Calculations on the (221) surface of Ta3Si2 (P4/mbm) with r2SCAN+rVV10 yield a workfunction of 4.40 eV.

With r²SCAN, we obtain for the (110) face of Ce1 Pt1 Si2 (Cmcm, orthorhombic) a workfunction of 3.02 eV.

With r2SCAN+rVV10, we obtain for the (114) surface of Li2HgTl (P4/mmm) a workfunction of 3.34 eV.

With r2SCAN+rVV10, we obtain for the (101) face of Rb1 Sn2 Tl2 (I4/mmm, tetragonal) a workfunction of 2.85 eV.

Calculations on the (301) face of Ho2 S1 (Pnma, orthorhombic) with r²SCAN yield a workfunction of 3.22 eV.

With r2SCAN+rVV10, we obtain for the (401) surface of Ta2NiSe7 (C2/m) (no spin) a workfunction of 5.26 eV.

Calculations on the (110) face of Ca1 Ho2 Zn3 (P4/mmm, tetragonal) with r²SCAN yield a workfunction of 3.49 eV.

With r²SCAN, we obtain for the (111) surface of Y4Co3Ga16 (P4/mmm) (no spin) a workfunction of 3.77 eV.

Calculations on the (001) face of Ag1 La3 O1 (Cmcm, orthorhombic) with r2SCAN+rVV10 yield a workfunction of 2.62 eV.

With r²SCAN, we obtain for the (017) surface of La3Ag2Zn2Si4 (Immm) a workfunction of 3.68 eV.

With r²SCAN, we obtain for the (10-11) face of Ge2 Hf1 (P6$_{2}$22, hexagonal) a workfunction of 4.42 eV.

With r²SCAN, we obtain for the (11-20) face of Ir1 Sb1 (P6$_{3}$/mmc, hexagonal) a workfunction of 4.97 eV.

With r²SCAN, we obtain for the (111) face of Cu3 Pd4 (C2/m, monoclinic) a workfunction of 4.91 eV.

Calculations on the (010) surface of ScSe5 (Cmcm) with r2SCAN+D4 yield a workfunction of 5.73 eV.

With r²SCAN, we obtain for the (111) face of Co1 Tc1 Zr2 (Fm-3m, cubic) a workfunction of 3.45 eV.

With r²SCAN, we obtain for the (101) face of Hf4 Se1 (I-42d, tetragonal) a workfunction of 3.73 eV.